First-principles data

compound & space group & system & method & result \\
\hline
In3Cd2ZnMn & C2/m, No. 12 & - & DFT (r2SCAN) & volumetric mass density 7.347 g/cm^3; mean nearest-neighbour distance 3.002 Å; lattice parameter a 10.30 Å; b 6.179 Å; c 6.011 Å; β angle of the conventional unit cell 125.4 ° \\
TiHf2ScC4 & P2/m, No. 10 & - & DFT (r2SCAN) & volumetric mass density 8.654 g/cm^3; mean nearest-neighbour distance 2.269 Å; lattice parameter a 5.581 Å; b 3.235 Å; c 5.613 Å; β angle of the conventional unit cell 109.5 ° \\
Hg3Mn3S4Te2 & P3m1, No. 156 & - & DFT (r2SCAN) & volumetric mass density 5.902 g/cm^3; mean nearest-neighbour distance 2.559 Å; lattice parameter a 4.251 Å; c 20.67 Å; average of the 4 shortest interatomic distances from the Mn site 2.548 Å \\
ordered Ga0.5Al0.5Ni & Fm-3m, No. 225 & - & DFT (r2SCAN) & volumetric mass density 7.528 g/cm^3; mean nearest-neighbour distance 2.484 Å; lattice parameter a 5.738 Å; average of the 8 shortest interatomic distances from the Ga site 2.484 Å \\
Zn3Ta2Zr & P4/mmm, No. 123 & - & DFT (PBEsol) & volumetric mass density 11.06 g/cm^3; mean nearest-neighbour distance 2.741 Å; lattice parameter a 3.356 Å; c 8.651 Å; average of the 14 shortest interatomic distances from the Ta site 2.929 Å \\
NbLu2NaO6 & R3, No. 146 & R3 site ordering, fraction of unlike pairs = 12% & hybrid DFT (HSE06) & volumetric mass density 6.758 g/cm^3; mean nearest-neighbour distance 2.023 Å; lattice parameter a 5.526 Å; c 31.33 Å \\
HfSeBr2 & R3m, No. 160 & - & hybrid DFT (HSE06) & volumetric mass density 5.343 g/cm^3; mean nearest-neighbour distance 2.614 Å; lattice parameter a 4.791 Å; c 19.57 Å; average of the 6 shortest interatomic distances from the Br site 3.030 Å \\
Zr3Ni2Cu & Cmmm & - & DFT (r2SCAN) & volumetric mass density 7.568 g/cm^3; mean nearest-neighbour distance 2.706 Å; lattice parameter a 4.443 Å; b 13.93 Å; c 3.222 Å; average of the 8 shortest interatomic distances from the Ni site 2.781 Å \\
NaAl2S3I & Cm & - & hybrid DFT (HSE06) & volumetric mass density 2.656 g/cm^3; mean nearest-neighbour distance 2.362 Å; lattice parameter a 12.56 Å; b 3.749 Å; c 8.012 Å; β angle of the conventional unit cell 95.99 ° \\
ordered Sr0.5Ca0.5ZrO3 & I-42m, No. 121 & - & DFT (r2SCAN) & volumetric mass density 4.973 g/cm^3; mean nearest-neighbour distance 2.179 Å; lattice parameter a 5.710 Å; c 8.320 Å; average of the 6 shortest interatomic distances from the Zr site 2.089 Å \\
BiZn4As2 & P1, No. 1 & - & DFT (PBEsol) & volumetric mass density 7.318 g/cm^3; mean nearest-neighbour distance 2.506 Å; lattice parameter a 5.995 Å; b 6.061 Å; c 7.833 Å; Zn-site bond distance averaged over the first neighbor shell 2.600 Å \\
Bi4Sb2S9 & Cm, No. 8 & - & r2SCAN+D3(BJ) & volumetric mass density 5.940 g/cm^3; mean nearest-neighbour distance 2.719 Å; lattice parameter a 18.79 Å; b 3.970 Å; c 13.09 Å; β angle of the conventional unit cell 128.4 ° \\
Cu2Pd5Mg & I4/mmm, No. 139 & - & DFT (r2SCAN) & volumetric mass density 9.970 g/cm^3; mean nearest-neighbour distance 2.652 Å; lattice parameter a 3.911 Å; c 14.88 Å; average of the 12 shortest interatomic distances from the Cu site 2.664 Å \\
ordered Ge4BiAs0.5P1.5 & Pm, No. 6 & - & DFT (r2SCAN) & volumetric mass density 6.645 g/cm^3; mean nearest-neighbour distance 2.624 Å; lattice parameter a 6.584 Å; b 3.806 Å; c 11.84 Å; β angle of the conventional unit cell 100.6 ° \\
PtSnNbSe6 & R3, No. 146 & - & r2SCAN+rVV10 & volumetric mass density 6.637 g/cm^3; mean nearest-neighbour distance 2.542 Å; lattice parameter a 6.526 Å; c 17.92 Å; average of the 3 shortest interatomic distances from the Se site 2.633 Å \\
Pb2CSn & Ama2, No. 40 & - & DFT (r2SCAN) & volumetric mass density 8.626 g/cm^3; mean nearest-neighbour distance 2.224 Å; lattice parameter a 3.684 Å; b 10.69 Å; c 10.66 Å; Pb-site bond distance averaged over the first neighbor shell 2.321 Å \\